At the GGA-PBEsol level, substitutional carbon on the nitrogen site (site 3 of 4) in ordered Hf₀.₈₇₅Zr₀.₁₂₅N (P1̄) (1 in 16) shows a N(E) within ~0.4 eV of EF of 0.304 states/eV per atom. At the SG4 level, a neutral vacant zirconium site (6-fold site) in Zr₃C₂Sn (P6₃/mmc) (36-atom cell) shows a N(E) within ~0.4 eV of EF of 0.302 states/eV per atom. According to r²SCAN, a neutral Ni-on-Si antisite (site 2 of 2) in Zr2NiSi3 (Fmmm) (24-atom cell) has a N(E) within ~0.4 eV of EF of 0.411 states/eV per atom. According to r²SCAN, a neutral vacant gallium site (12-fold site) in Ga₅RhSc (P4/mmm) (28-atom cell) has a N(E) within ~0.4 eV of EF of 0.312 states/eV per atom. At the r²SCAN level, a neutral N vacancy (site 1 of 4) in NbW2AlN4 (Pm) (32-atom cell) (remark: doubtful: the average over energy may be far from the value at the Fermi level itself, and can even change the other way) shows a N(E) within ~0.4 eV of EF of 0.358 states/eV per atom. At the HSE level, substitutional scandium on the calcium site in Pd₃MgCa₂Sb₄ (P4̄m2) (1 in 8) shows a N(E) within ~0.4 eV of EF of 0.281 states/eV per atom. According to r²SCAN, a neutral Ga vacancy in SrCa2Ga2 (P4/mbm) (30-atom cell) has a N(E) within ~0.4 eV of EF of 0.744 states/eV per atom. According to SOGGA, a neutral carbon interstitial defect in W₁₃Ta₃ (Amm2) (32-atom cell) has a N(E) within ~0.4 eV of EF of 0.417 states/eV per atom.